First-principles data

PBEsol ΔSCF on r2SCAN+rVV10 geometries run on silanol-terminated SiO2 (α-cristobalite, (101) face) with 4.9 single ≡Si–OH sites per nm², O atom (in Cl2HHfO2; bonded to H, O and Hf) of the adsorbed product of the step O-HfCl3* + H2O2 → O-HfCl2(OOH)* + HCl (earlier: HfCl4 binds at O-H and loses Cl as HCl), surface concentration Γ = 0.61 nm⁻² (remark: its lab check passed, but had no case like this; the product may have lower forms; less sure, as electrons probably drifted into a level that the hole pulls down) finished: O 1s core-level binding energy (CLBE, from the surface's pre-adsorption vacuum level, aligned to one measured peak) = 540.95 eV, O 1s CLS relative to the substrate component = 3.00 eV
PBEsol ΔSCF on r2SCAN+rVV10 geometries run on clean (-111)-oriented monoclinic HfO2 surface, surface O atom (bonded to H and 2 Hf; donating an H bond to S; 0.1 Å above the adsorbate-free surface's top heavy atom) beside reacted EtSH (split into C2H5S (on Hf) and H (on O)), surface concentration Γ = 0.76 nm⁻² (remark: its lab check passed, but had no case like this; other products may be lower) finished: O 1s core-level binding energy (CLBE, from the surface's pre-adsorption vacuum level, aligned to one measured peak) = 536.86 eV, O 1s CLS relative to the substrate component = 1.20 eV
HSE06 ΔSCF on r2SCAN+rVV10 geometries run on non-crystalline Al2O3 carrying 7.2 OH per nm² of surface, surface O atom (bonded to H and 2 Al; donating an H bond to O; 2.5 Å below the adsorbate-free surface's top heavy atom) beside the adsorbed product of the step O-H* + HfCl4 → O-HfCl3* + HCl, surface concentration Γ = 0.90 nm⁻² (remark: its lab check passed, but had no case like this; one small patch, and a learned potential made the glass; the surface is metastable, as it has a lower form; the product may have lower forms) finished: O 1s core-level binding energy (CLBE, from the surface's pre-adsorption vacuum level, aligned to one measured peak) = 537.92 eV, O 1s CLS relative to the substrate component = 1.93 eV
r2SCAN ΔSCF on r2SCAN+rVV10 geometries run on non-crystalline InGaZnO4 carrying 6.9 OH per nm² of surface, surface O atom (bonded to H and 2 Zn, and to Ga of the adsorbate; donating an H bond to Cl; 0.8 Å below the adsorbate-free surface's top heavy atom) beside reacted GaCl3 (split into Cl2Ga (on O) and Cl (on Zn)), surface concentration Γ = 0.86 nm⁻² (remark: its lab check passed, but had no case like this; one small patch, and a learned potential made the glass; the surface is metastable, as it has a lower form; other products may be lower) finished: O 1s core-level binding energy (CLBE, from the surface's pre-adsorption vacuum level, aligned to one measured peak) = 537.17 eV, O 1s CLS relative to the substrate component = 2.62 eV, initial-state term of ΔEB(O 1s) relative to the substrate line = 1.75 eV, final-state (screening) contribution to the O 1s binding energy shift from the substrate line = 0.87 eV
RPBE ΔSCF on r2SCAN+rVV10 geometries run on pristine (010) facet of Pnma NiSi (smallest lattice constant b), O atom (in O3Ru; bonded to Ru, and to 2 Ni of the surface) of reacted RuO4 (split into O3Ru (on Ni and Si) and O (on Si)), surface concentration Γ = 0.89 nm⁻² (remark: its lab check passed, but had no case like this; the thin slab distorts; the surface is metastable, as it has a lower form; other products may be lower) finished: O 1s XPS peak position on a Fermi-referenced binding-energy scale calibrated with one measured line = 529.79 eV
r2SCAN ΔSCF on r2SCAN+rVV10 geometries run on half-monolayer (2×1) phase of O in triply coordinated sites on Mo(110), O atom (in CH3O3S; bonded to S, and to 2 Mo of the surface) of reacted MeSO3H (split into CH3O3S (on Mo) and H (on O)), surface concentration Γ = 0.89 nm⁻² (remark: its lab check passed, but had no case like this; other products may be lower) finished: O 1s XPS peak position on a Fermi-referenced binding-energy scale calibrated with one measured line = 532.57 eV